Calculated properties

[LDA on r²SCAN+rVV10 geometries] vacuum-separated ZrO2 (011) slab containing 12 cation planes and constructed from the non-centrosymmetric orthorhombic structure (space group Pca2_1), P along [001], double-sided H2O adsorption (3 per face) with 1 H⁺ removed at P+ and re-adsorbed at P−, all per 38 Å² cell (remark: not checked against measurements; the bare film is only metastable): reaction energy ΔE_rxn for H2O uptake (per cell, bare-film reference, negative if downhill) = -11.998 eV
[RPBE] Bi_4 on Ru(0001) with every fcc hollow filled by H, putative global minimum, unreacted with the surface (remark: the same calculation in r2SCAN+rVV10 missed its lab check): binding energy per atom relative to free atoms (positive = bound) = 2.09 eV, fragmentation energy into adsorbed clusters of 2 and 2 atoms = -0.47 eV
[HSE06 on r²SCAN geometries] amorphous multicomponent oxide with In, Ga and Zn cations in a mole ratio of 5:1:3, H atom (neighbours In at 1.89 Å (which has 5 O), In at 1.93 Å (5 O), In at 2.31 Å (5 O); nearest O at 2.53 and 2.57 Å) at an O vacancy with one H 3.7 Å away (charge +1; as H on metal; the missing O was bonded to 3 In and 1 Zn; the metals nearest to the vacant site are Zn at 1.6 Å, In at 2.1 Å, In at 2.6 Å, Zn at 3.0 Å and In at 3.0 Å) (remark: such values missed their lab check, which had only other elements; a learned potential made the glass): electric quadrupole coupling constant C_Q of the ²H nucleus = 0.040 MHz, quadrupole asymmetry parameter η = 0.50
[r²SCAN+rVV10] GaN(10-10) (clean surface), etch step *NH2 + *NH → *N + NH3(g) (NH3 forming from NH2 and a neighbouring NH; once the site has reacted with 3 HBr), A_cell = 0.99 nm² (remark: the initial surface may have a lower form): ΔZPE for the barrier (transition state minus initial state) = -0.18 eV, ΔE_ZPE to the separated products = -0.16 eV